Calculated properties

[HSE06-D3(BJ)//r2SCAN+rVV10 with a CCSD(T) cluster correction] α-quartz SiO2(10-10) surface with 7.6 vicinal Si-OH groups per nm², etch step (*O)3Si(OH) + H2O(g) → (*O)2Si(OH)2 + *OH (H2O breaking the Si-O back bond), computational cell spanning 1.31 nm² in the surface plane (remark: r2SCAN+rVV10 missed its lab check on barriers): activation energy from the adsorbed state = 2.26 eV, transition-state energy minus the sum of the isolated reactant energies = 1.64 eV, reverse barrier height = 1.44 eV
[transition-state theory on RPBE with r2SCAN+rVV10's prefactor] single Pt adatom at a densely packed step edge of Al(100) (remark: the same calculation in r2SCAN+rVV10 missed its lab check on barriers): Γ_hop per path for step descent at 25 °C = 2.7e-15 s⁻¹, Γ_hop per path for step descent at 100 °C = 7.6e-10 s⁻¹, Γ_hop per path for step descent at 250 °C = 0.0012 s⁻¹, Γ_hop per path for step descent at 400 °C = 3.3 s⁻¹
[LC-ωPBE-D3(BJ)/SMD//B3LYP-D4] the aqueous cleavage of the Si-Cl bond of Si(SiH3)3-Cl (a cluster model of silicon after a halogen's etch) by water, 4 further explicit waters, in pure water, associative path (remark: this method missed its lab check; the change with temperature is unreliable): per-bond log10 TST rate (rate in s⁻¹) in water alone at T = 80 °C = 6.8, per-bond log10 TST rate (rate in s⁻¹) in water alone at T = 160 °C = 6.3
[HSE06 on r2SCAN geometries] InP in P63mc, no. 186, wurtzite-type, stretched along [2-1-10] with transverse and shear stresses relaxed to zero (remark: the same calculation in r2SCAN missed its lab check): theoretical tensile strength (estimated at the strain of the r2SCAN stress peak) = 12.2 GPa
[DFT-r2SCAN] Si in Fd-3m, Tl on Si's site at the Frank partial of interstitial type, Burgers vector 1/3⟨111⟩, line along ⟨110⟩, fault plane (111), core structure: 5/7 ring, with every atom fourfold, one defect per 15.4 Å of line (remark: this method missed its lab check): defect–dislocation interaction energy, attraction counted as positive, Fermi energy 0.16 eV above the valence band edge = 1.62 eV, defect–dislocation interaction energy, attraction counted as positive, Fermi energy 0.42 eV above the valence band edge = 1.10 eV
[DFT-r2SCAN] O_N substitutional defect near the Si3N4/GaN interface, polar-face model, d = 6.0 Å into GaN, interface 2: N-polar GaN(000-1)/Si3N4 (remark: one site in one model; shallow levels aren't counted): stable charge state for E_F from E_V to E_C in GaN = 1 e
[DFT-PBEsol] Ti diffusion along the Σ5(310)[001] STGB in fcc Ir (remark: the same calculation in r2SCAN missed its lab check; may depend on the cell's width): E_m^[1-30] (Ti interstitial/interstitialcy) = 0.99 eV
[RPBE-D3//r2SCAN+rVV10] SiH2(NHtBu)2 adsorbed on hydroxylated β-Ga2O3(010), with 5.8 terminal OH and 5.8 bridging OH per nm², non-dissociative adsorption, θ = 0.49 nm⁻² (remark: not checked against measurements): adsorption energy, defined as E(adsorbate/surface) − E(surface) − E(free adsorbate) = -1.02 eV
[HSE06-D3(BJ)//r2SCAN+rVV10] H-covered Ge(001)-2×1, reaction GeH3(g) + H* → GeH4(g) (abstraction by a radical) at a surface Sn atom next to Ge, cell cross-section 2.56 nm² parallel to the surface (remark: not checked against measurements): reaction energy with both reactants and products at infinite separation = -0.91 eV, product-complex energy relative to the separated reactants (products adsorbed, not yet desorbed) = -1.14 eV, desorption energy E_des (gaseous product) = 0.24 eV
[DFT-r2SCAN] wurtzite AlN, scandium incorporated on the aluminum sublattice complexed with a native nitrogen interstitial, charge -3, Cs symmetry, atom: the defect's N, with 5 Al, 1 Sc and 3 N as neighbours: maximum eigenvalue of the atom's 3×3 on-site Hessian block (all other atoms frozen) = 30.6 eV/Å², middle eigenvalue of the on-site force-constant matrix with all other atoms held fixed = 24.7 eV/Å², smallest eigenvalue of the on-site force-constant matrix with all other atoms held fixed = 19.5 eV/Å²
[LAK on r2SCAN geometries] amorphous mixed oxide of indium, gallium and zinc in the atomic proportions 5:1:6, H atom (of a hydroxyl; nearest O at 0.970 and 2.44 Å; its O has In at 2.24 Å (which has 6 O), In at 2.25 Å (5 O), Zn at 2.27 Å (5 O)) at interstitial H (charge +1; as a hydroxyl; nearest metals In at 2.6 Å, In at 2.6 Å, Zn at 2.7 Å, Zn at 2.7 Å and In at 3.0 Å) (remark: such values missed their lab check, which had only other elements; a learned potential made the glass): ²H C_Q = 0.290 MHz, electric field gradient asymmetry parameter = 0.05
[DFT-r2SCAN] HfZrO4 in Pc, Al on Zr's site next to C on O's site, polar orthorhombic phase, Hf and Zr in alternate (001) planes, charge +3, at a 3-fold site of O, C1 symmetry, local vibrational mode: the highest of 3 (remark: its lab check passed, but had no case like this): harmonic frequency ω = 1360 1/cm, harmonic vibrational wavenumber after ¹²C → ¹³C isotopic substitution of the defect's C = 1328 1/cm, harmonic wavenumber after ¹⁶O → ¹⁸O isotopic substitution of one oxygen atom 1.29 Å from the defect's carbon = 1340 1/cm